Task: estimate the PBEsol result for NaC9H7O7 (P-1) (-1.5% uniaxial deformation along [001]) (remark: without LO-TO splitting).
Answer: top zone-centre optical mode 3356 1/cm

Q: What does PET-MAD-S 1.6 (machine-learned potential) give for KTaF6 (R-3m) (remark: without LO-TO splitting)?
A: The top zone-centre optical mode is 691 1/cm.

Task: estimate the PBEsol result for La2Ni2O7 (Fd-3m) (remark: without LO-TO splitting).
Answer: top zone-centre optical mode 576 1/cm

Task: estimate the MACE-MPA-0 (machine-learned potential) result for UPdSb (P63/mmc) (remark: without LO-TO splitting).
Answer: top zone-centre optical mode 130 1/cm